Calculations on orthorhombic YAgTe2 (Pnma) with r²SCAN+rVV10 yield a crystal density of 6.19 g/cc, a ΔE vs. competing phases of 14 meV per atom and an atomisation energy per atom of 4.20 eV atom⁻¹. As measured, YAgTe2 (trigonal, CuScS2 type, P3m1) has a density of 6.6 g/cm³ (X-ray).
Calculations on the NH-bridged dimer F-Si(CH2)-NH-Si-Cl (strain = +1.5%) with DFT (PBE) yield a strain and steric energy penalty of 1.09 eV per dimer and an ionisation potential of 5.34 eV.
With r2SCAN meta-GGA, we obtain for orthorhombic HfPd2Au (Pmmn) a cell volume per atom of 17 Å3/atom.
With r2SCAN meta-GGA, we obtain for hexagonal Lu2AcCu3Si3 (P-6m2) a cell volume per atom of 19 Å3/atom.
With r²SCAN+rVV10, we obtain for orthorhombic Ba2CuO2I (Pmmn) a crystal density of 4.76 g/cc, a ΔE vs. competing phases of 33 meV per atom and an atomisation energy per atom of 4.76 eV atom⁻¹.
Calculations on trigonal Li4B3N3Te2 (P321) with a calculation of effective masses (r²SCAN on HSE06+D3's structure, without spin-orbit coupling) yield an effective hole mass m_h* along the direction of smallest mass of 0.69 m₀, a maximum eigenvalue of the hole effective-mass tensor of 33.29 m₀, a hole DOS mass of 1.95 m₀, a vertical energy spacing from the valence band edge to the next band below of 0.04 eV and a minimum splitting between the top two valence bands near the VBM of 0.00 eV.
Calculations on spinel CdIn2Se4 with r²SCAN+rVV10 yield a heat of formation of -0.7 eV atom⁻¹.
With RPBE, we obtain for Au/Ir/Pd(111) at −0.3% strain a d-band centre (ε_d) of -3.58 eV, a lowest second-layer exchange energy of 0.74 eV and a dissolution potential of 1.61 V.
Calculations on rhombohedral CaTeO3 (R-3) with HSE06+D3 yield a calculated smallest direct band-gap energy E_g,dir of 5.19 eV, a crystal density of 4.34 g/cc and a ΔE vs. competing phases of 86 meV per atom.
With r2SCAN meta-GGA, we obtain for tetragonal La3Au4Ge4 (P-4m2) a crystal density of 9.94 g/cc, a ΔE vs. competing phases of 7 meV per atom, an atomisation energy per atom of 4.54 eV atom⁻¹ and an electronic density of states at the Fermi level N(E_F) of 0.38 per eV per atom.
With r2SCAN meta-GGA, we obtain for Ga in Si(001) at +3.35% strain under Sb at Δμ = −0.39 eV an E_surf of 0.669 J/m2, a Δμ at which the surface clears of -1.14 eV, a distance from a phase boundary of 0.69 eV and an energy change upon segregation ΔE_seg of -0.518 eV.
With DFT (PBE), we obtain for the (10-10) surface plane of hexagonal Li2Ir (P6/mmm) a work function Φ of 3.2 eV.
With r2SCAN meta-GGA, we obtain for the (211) surface plane of cubic ZrCuAu2 (Fm-3m) a work function Φ of 4.2 eV.
Calculations on orthorhombic ZrHgCdIn (Pmmm) with DFT (PBE) yield a cell volume per atom of 22 Å3/atom.
With r²SCAN+U, we obtain for orthorhombic NaVTeO6 (Ima2) a cell volume per atom of 14 Å3/atom.
Calculations on tetragonal Hf5Sn3H8 (P4/mmm) with r2SCAN meta-GGA yield a heat of formation of -0.4 eV atom⁻¹.
Calculations on rhombohedral LiBiO3 (R-3) with r²SCAN+rVV10 yield a net spin moment of 0.0 μB/atom.
With r2SCAN meta-GGA, we obtain for the (10-11) surface plane of rhombohedral Ba6Sr2Pt3P3 (R3) a surface energy σ of 0.6 J/m2.
Calculations on tetragonal Zn2ZrGe4O12 (P4/nbm) with r2SCAN meta-GGA yield a cell volume per atom of 12 Å3/atom.
Calculations on Co2TiSi (Fm-3m) with r2SCAN meta-GGA yield a crystal density of 6.90 g/cc, a ΔE vs. competing phases of -98 meV per atom, an atomisation energy per atom of 5.39 eV atom⁻¹ and an electronic density of states at the Fermi level N(E_F) of 0.20 per eV per atom.
With DFT (PBE), we obtain for the dimer configuration with oxygen bridging F–Si on the left and Si(NH)–OCH3 on the right a strain and steric energy penalty of 0.62 eV per dimer and an ionisation potential of 4.28 eV.
With r²SCAN+rVV10, we obtain for AlTe2 (C2/m) a cell volume per atom of 32 Å3/atom.
With r²SCAN+rVV10, we obtain for natrite (Na2CO3) a calculated band gap E_g of 4.9 eV.
Calculations on orthorhombic ZrNBr (Pmmn) with HSE06+D3 yield a calculated band gap E_g of 2.9 eV.